formula  space group  system  method  remark  result  observed
LiZn  Pm-3m  (110) facet, film thickness 10.7 Å  MS2  -  D(E) averaged from about 0.2 eV below to about 0.2 eV above EF 0.369 states/eV per atom  -
Sn3GeS5Se3  -  sheet  DFT-PBEsol  doubtful  electron affinity 5.38 eV  -
AlCo3Fe2  P-3m1  -  MACE-MPA-0 (machine-learned potential)  -  G_VRH 106.0 GPa; polycrystalline Young's modulus (Hill) 271.9 GPa; maximum phonon frequency at Γ (simulation cell) 346.8 1/cm; formation energy referenced to the Pm-3m phases of FeCo and AlCo 1.724 meV atom⁻¹  -
CuPt-ordered AlInP2  -  (11-20) facet, film thickness 6.0 Å  DFT-PBEsol  -  surface energy γ 0.84 J/m^2  -
LaNb2O8Y  C2  substitutional Ti impurity at the Nb site (site 1 of 2), site fraction 1/4  DFT-PBEsol  -  total spin moment ms of the cell 0.926 μ_B; largest atomic spin magnetic moment 0.119 μ_B  -
GeSi7  R3  Sb substituting for Ge, 1 in 4  DFT-PBEsol  -  lattice parameter a 9.445 Å; lattice parameter c 5.751 Å; mean distance between the dopant and its 4 nearest neighbours 2.604 Å; lattice volume change on a per-atom basis 1.241 %  -
Br3ClMg2  P2/m  freestanding sheet, 1-layer  PBE+D3(BJ)  -  ⟨dNN⟩ 2.605 Å; out-of-plane distance between the outermost atoms 3.194 Å; lattice parameter a 3.771 Å; b 13.02 Å  -
Ge3Si  Cm  substitutional In impurity at the Ge site (site 9 of 9), site fraction 1/27  DFT (r2SCAN)  -  lattice parameter a 14.80 Å; b 3.954 Å; lattice parameter c 9.499 Å; mean distance between the dopant and its 4 nearest neighbours 2.559 Å; lattice volume change on a per-atom basis 1.602 %  -
C3NZr4  Pm-3m  neutral vacant Zr site (next to 6 C), 32-atom cell, chemical potentials of the pure elements  MACE-MPA-0 (machine-learned potential)  -  formation energy E_f 7.78 eV  -
HfVO4  Cmmm  (010) surface, 10.0 Å film  revPBE  -  work function 4.85 eV  -
tin dioxide  P63mc  freestanding sheet, 3 layers thick  rev-vdW-DF2  -  cleaving energy 0.33 J/m^2  -
Lu2N3Y  Immm  -  DFT-PBE  -  lattice parameter a 3.401 Å; b 4.813 Å; lattice parameter c 10.21 Å  -
Co5Fe6Ni  Pmmm  -  WC  -  D(E) averaged from about 0.4 eV below to about 0.4 eV above EF 0.973 states/eV per atom; near-EF spin polarization -66.82 %; largest atomic spin magnetic moment 2.723 μ_B  -
AlAsIn2P2  P3m1  (11-20) facet, film thickness 6.2 Å  DFT-PBE  -  surface energy γ 0.59 J/m^2  -
Br2ClCsPb  P4/mmm  -  DFT-PBEsol  -  bulk modulus 23 GPa  -
gallium antimonide  -  -  DFT-PBE  doubtful  ρ_calc 5.300 g cm⁻³  density 5610 kg/m³ (zincblende, 298 K)
AsPSiZn  Cc  (010) facet, film thickness 7.7 Å  HSE06@PBE  -  theoretical energy band gap 1.42 eV  -
GeSiSn2  R3m  (11-20) facet, H-passivated thin film, t = 4.3 Å  RPBE  -  electron affinity 3.00 eV  -
In2N3P3Sc3Y  C2/m  -  DFT-PBEsol  -  atomic volume 17.3 Å³/atom  -
LiO4Ti2  I41/amd  substitutional Ag impurity at the Li site, site fraction 1/4  DFT-PBE  -  lattice parameter a 6.042 Å; lattice parameter c 8.566 Å; mean distance between the dopant and its 4 nearest neighbours 2.172 Å; lattice volume change on a per-atom basis 3.686 %  -
α-cristobalite silica  -  (001) facet, film thickness 10.6 Å  HSE06@PBE  -  electron affinity 3.86 eV  SiO2 (phase not stated): electron affinity 0.9 eV
HfS6Zr2  P-3m1  substitutional Ti impurity at the Hf site, site fraction 1/4  rev-vdW-DF2  -  ΔE_sub 1.02 eV  -
MoNb2W  Cmm2  (010) facet, film thickness 9.2 Å  DFT-PBEsol  -  work function 4.24 eV  -
CdHgTe2  P3m1  (11-20) facet, film thickness 11.5 Å  DFT-PBEsol  -  electron affinity 4.22 eV  -